{"compound": "zinc sulphide (ZnS)", "space_group": "No. 216", "system": "glide on (111) with slip vector 1/6[11-2], glide set, free-hole concentration of 2×10²⁰ cm⁻³", "method": "LDA on r2SCAN geometries", "remark": "not checked against measurements", "γus (normal relaxation only) [mJ/m²]": 858, "generalised stacking fault energy at complete slip, with relaxation restricted to the normal direction [mJ/m²]": 16.5}
{"compound": "amorphous InGaZnO4 with 6.9 OH per nm²", "system": "reaction O-H* + Ru(EtCp)2 → O-Ru(EtCp)* + EtCpH (Ru(EtCp)2 = bis(ethylcyclopentadienyl)ruthenium) at a full inhibitor layer of butanethiol (bound by BuSH + OH* → C4H9S* + H2O; 5.2 per nm²), 1.16 nm² cell, gas at 10 Pa", "method": "transition-state theory on optB88-vdW//r2SCAN+rVV10", "remark": "not checked against measurements; from a constrained structure, not a true saddle; one patch of a glass that a learned potential made; the final products' energy is unknown; the slab has a lower form; with estimated vibrations", "log10(net TOF / s⁻¹) at 150 °C, without competing reactions": -60.0, "log10(net TOF / s⁻¹) at 250 °C, without competing reactions": -48.9, "log10(net TOF / s⁻¹) at 350 °C, without competing reactions": -41.3}
{"compound": "bare GaAs(110)", "system": "Br atom (bonded to Ga of the surface) of reacted HBr (split into Br (on Ga) and H (on As)), coverage 0.74 per nm²", "method": "HSE06 ΔSCF on r2SCAN+rVV10 geometries", "remark": "not checked against measurements; other products may be lower", "ΔBE(Br 3d5/2) vs. Br bonded to H in HBr(g) [eV]": -4.38}
{"compound": "the aqueous cleavage of the Si-N bond of Si(OH)3-NHSiH3 (a cluster model of silicon nitride) by OH⁻", "system": "3 further explicit waters, etchant at 1 mol/L, associative path", "method": "ωB97M-V/SMD//B3LYP-D4", "remark": "this method missed its lab check; ωB97M-V's Si-N barriers are far below those from measured etch rates", "Gibbs free energy of activation ΔG‡ at 25 °C for the greatest climb from the reactants or any previously reached minimum [kJ/mol]": 56.9, "log10 of the reaction rate per bond in 1/s from the Eyring equation at 25 °C with 1 M etchant": 2.8, "Eyring log(k2/M⁻¹ s⁻¹) per bond at 25 °C and infinite dilution": 4.7}
{"compound": "(109) symmetric tilt grain boundary with tilt axis [010] in C11b WSi₂", "method": "PBEsol", "remark": "not checked against measurements", "γGB [J m⁻²]": 2.070}
{"compound": "amorphous SiO2", "system": "one Xe atom, at one cell's lowest site, centred 3.07 Å from the nearest atom of the undisturbed glass, closest contact Xe to O 3.18 Å", "method": "PBE0-D3(BJ) on r2SCAN+rVV10 geometries", "remark": "not checked against measurements; a learned potential made the glass", "solution energy E_sol (gas-phase reference, negative = bound) [eV]": -0.05}
{"compound": "the gas-phase dissociation WCl4Br → WCl3Br + Cl", "method": "PBE0-D3(BJ)//ωB97X-D3(BJ)", "remark": "not checked against measurements", "bond strength (BDE, 0 K) [eV]": 2.77}
{"compound": "Al substituting for Cu at the metastable form of the coincidence interface of Al-terminated θ-CuAl2(001) with Ta-terminated WC-type TaN(0001)", "system": "most favourable site, a single antisite atom per 1.08 nm², 3:15 in-plane cell ratio, misoriented by 15°, TaN strained 0.1%/-3.7%", "method": "r2SCAN", "remark": "an idealized interface, with no sites tried inside the TaN; the clean interface may be only metastable", "minimum Al-Cu separation at the Al antisite [Å]": 2.34, "nearest-neighbour Al-Al distance of the antisite atom [Å]": 2.70, "minimum Al-Ta separation at the Al antisite [Å]": 2.70, "atomic volume of the Al antisite from Voronoi tessellation [Å^3]": 16.0}
{"compound": "reaction Ti(CH3CH(CH3)O)4(NH3)* → Ti(CH3CH(CH3)O)4(NH2)* + H* on N/Ti-terminated TiN(100)", "method": "RPBE//rev-vdW-DF2", "remark": "the barrier may be too low, as DFT didn't follow the whole path", "energy barrier for the surface reaction from the adsorbed initial state [eV]": 2.46}
{"compound": "the gas-phase reaction RuCp2 + HF → RuCpF + CpH", "method": "transition-state theory on CCSD(T)//PBE0-D3(BJ)", "remark": "not checked against measurements; the saddle lies below the separated products; the barrier from the reactants' complex may be much higher", "base-10 logarithm of the per-molecule reaction rate in s⁻¹ at 200 °C and p(co-reactant) = 100 Pa": -19.5, "base-10 logarithm of the per-molecule reaction rate in s⁻¹ at 300 °C and p(co-reactant) = 100 Pa": -14.4, "base-10 logarithm of the per-molecule reaction rate in s⁻¹ at 400 °C and p(co-reactant) = 100 Pa": -10.9}
{"compound": "reaction HBr* → Br* + H* on Si-terminated ZrSi2(021) (axes c < a < b)", "method": "RPBE//rev-vdW-DF2", "remark": "the saddle is mainly another motion than the bond's breaking; the reactant is unbound in this method, so this means little", "energy barrier for the surface reaction from the adsorbed initial state [eV]": 0.09}
{"compound": "N₂ on the mixed aluminum/nickel-terminated NiAl (110) surface", "method": "RPBE//rev-vdW-DF2", "remark": "the same calculation in rev-vdW-DF2 missed its lab check", "adsorption energy E_ads (negative = bound) [eV]": 0.22, "formation energy w.r.t. NH₃(g) + H₂(g) [eV]": 1.83}
{"compound": "gaseous [ZnMe(NEtMe)]2", "method": "PBE0-D3(BJ)", "Zn-C bond distance, center to ligand [Å]": 1.949, "Zn-N bond distance, center to ligand [Å]": 2.036, "intrinsic atomic orbital charge on the central Zn [e]": 1.28, "Bader charge of the central Zn atom [e]": 0.98, "interatomic distance between the two central atoms [Å]": 2.884}
{"compound": "NH substituting for Se in freestanding monolayer 2H-MoSe₂", "method": "r2SCAN+rVV10", "remark": "a lower bound, as the guest's own compounds aren't counted; not checked against measurements", "formation energy of the defect in its neutral state, Mo-rich, with N from N₂ gas and H from H₂ gas [eV]": -1.11, "formation energy of the defect in its neutral state, Se-rich, with N from N₂ gas and H from H₂ gas [eV]": -0.08}
{"compound": "clean m-HfO₂(001)", "system": "etch step SF6(g) → 2 F (each on 2 Hf) + SF4 (on 1 O) (SF6 breaking its S-F bond), cell area 1.06 nm²", "method": "r2SCAN+rVV10", "remark": "the surface is metastable, as it has a lower form", "change in zero-point energy from the adsorbed state to the transition state [eV]": -0.12, "difference in zero-point vibrational energy between the transition state and the separated reactants [eV]": -0.10, "ΔZPE_ads (before reaction) [eV]": 0.01, "zero-point contribution to the reaction energy, referenced to the separated reactants and taken to the product [eV]": 0.00}
{"compound": "CH₃CHCHCH* dissociation to CH₃CCHCH* + H* on Si-terminated PtSi(011) (cell axes ordered b < a < c)", "method": "harmonic transition-state theory on RPBE//rev-vdW-DF2", "remark": "the barrier may be too low, as DFT didn't follow the whole path", "log10 kf(200 °C) in s⁻¹": -2.5, "log10 kf(300 °C) in s⁻¹": 0.2, "log10 kf(400 °C) in s⁻¹": 2.1, "log10 of the reverse rate coefficient in s⁻¹ per surface site at 300 °C, for unit coverages of the reacting species": 1.1}